Simulation summary

| compound | symmetry | case | functional | remark | solute–vacancy binding energy (positive = attractive) [eV] |
|---|---|---|---|---|---|
| ZrN | #225 | vacancy-assisted ruthenium migration, replacing zirconium, with a zirconium-site vacancy as its partner | optB86b-vdW on r²SCAN geometries | not checked against measurements | 0.32 |
| W₂C | #162 | vacancy-assisted silicon migration, replacing tungsten, with a tungsten-site vacancy as its partner | RPBE on r²SCAN geometries | not checked against measurements | 0.99 |